Simulation summary

With scalar-relativistic r2SCAN, we obtain for an isolated pair of neutral Pd and Hg atoms (lowest electronic state found, head-on collision, by centre-of-mass energy) (remark: not checked against measurements) a turning-point distance for a collision energy of 1 eV of 2.081 Å, a turning-point distance for a collision energy of 3 eV of 1.961 Å, a turning-point distance for a collision energy of 10 eV of 1.761 Å, a turning-point distance for a collision energy of 30 eV of 1.532 Å, a turning-point distance for a collision energy of 100 eV of 1.254 Å and a turning-point distance for a collision energy of 300 eV of 0.998 Å.
Calculations on a pair of neutral Li and Cl atoms in vacuum (lowest electronic state found, head-on collision, by centre-of-mass energy) with scalar-relativistic PBE0 (remark: not checked against measurements) yield a turning-point distance for a collision energy of 1 eV of 1.348 Å, a turning-point distance for a collision energy of 3 eV of 1.284 Å, a turning-point distance for a collision energy of 10 eV of 1.132 Å, a turning-point distance for a collision energy of 30 eV of 0.893 Å, a turning-point distance for a collision energy of 100 eV of 0.594 Å and a turning-point distance for a collision energy of 300 eV of 0.4033 Å.
With scalar-relativistic CCSD(T), we obtain for a pair of neutral Cr and Zn atoms in vacuum (lowest electronic state found, head-on collision, by centre-of-mass energy) (remark: not checked against measurements; less sure, as one determinant describes the pair poorly) a turning-point distance for a collision energy of 30 eV of 1.261 Å.
Calculations on an isolated pair of neutral Ar and Sb atoms (lowest electronic state found, head-on collision, by centre-of-mass energy) with scalar-relativistic Hartree-Fock (remark: not checked against measurements) yield a turning-point distance for a collision energy of 1000 eV of 0.597 Å and a turning-point distance for a collision energy of 3000 eV of 0.4018 Å.
Calculations on an isolated pair of neutral Ga and Tl atoms (lowest electronic state found, head-on collision, by centre-of-mass energy) with scalar-relativistic PBE0 (remark: not checked against measurements) yield a turning-point distance for a collision energy of 300 eV of 0.924 Å, a turning-point distance for a collision energy of 1000 eV of 0.680 Å and a turning-point distance for a collision energy of 3000 eV of 0.501 Å.
Calculations on a pair of neutral Zn and Pb atoms in vacuum (lowest electronic state found, head-on collision, by centre-of-mass energy) with scalar-relativistic CCSD(T) (remark: not checked against measurements; lacks spin-orbit coupling, which matters here) yield a turning-point distance for a collision energy of 1 eV of 2.104 Å, a turning-point distance for a collision energy of 3 eV of 1.930 Å, a turning-point distance for a collision energy of 10 eV of 1.680 Å, a turning-point distance for a collision energy of 30 eV of 1.431 Å and a turning-point distance for a collision energy of 100 eV of 1.160 Å.
Calculations on an isolated pair of neutral Se and Sb atoms (lowest electronic state found, head-on collision, by centre-of-mass energy) with scalar-relativistic LDA (remark: not checked against measurements) yield a turning-point distance for a collision energy of 1000 eV of 0.667 Å and a turning-point distance for a collision energy of 3000 eV of 0.4715 Å.
With scalar-relativistic ωB97M-V, we obtain for a pair of neutral N and La atoms in vacuum (lowest electronic state found, head-on collision, by centre-of-mass energy) (remark: not checked against measurements) a turning-point distance for a collision energy of 1 eV of 1.361 Å, a turning-point distance for a collision energy of 3 eV of 1.327 Å, a turning-point distance for a collision energy of 10 eV of 1.240 Å, a turning-point distance for a collision energy of 30 eV of 1.104 Å, a turning-point distance for a collision energy of 100 eV of 0.901 Å and a turning-point distance for a collision energy of 300 eV of 0.676 Å.